Task: estimate the r²SCAN result for PtTiS₂ (R3̄m, #166).
Answer: bulk modulus 106 GPa

Task: estimate the r2SCAN+rVV10 result for RbHgBr₃ (P4/mmm, #123).
Answer: formation energy -1.14 eV per atom